First-principles data

- Sc2GaAlO6 in R3: r2SCAN+rVV10 (remark: doubtful: it includes the strain energy of another functional's geometry) excess enthalpy over a mechanical mixture of R3 Sc₃AlO₆ and R3 Ga₃AlO₆ 8.010 meV per atom